{"formula": "a-Al2O3 (7.2 OH/nm²)", "case": "reaction [C4H10O3Si]H* + MoO2Cl2 → [C4H10O3Si]MoO2Cl* + HCl at a full inhibitor layer of butyltrihydroxysilane (bound by Si(nBu)(OH)3 + OH* → SiC4H11O3* + H2O; 3.6 per nm²), less one molecule per cell,, cell footprint 1.11 nm²", "xc": "rev-vdW-DF2//r²SCAN+rVV10", "remark": "not checked against measurements; an unconfirmed saddle; one patch of a glass that a learned potential made; the reference layer relaxed to a lower form; the slab has a lower form", "transition-state energy (relative to the separated reactants) [eV]": 0.25, "activation barrier (from the adsorbed state) [eV]": 1.08}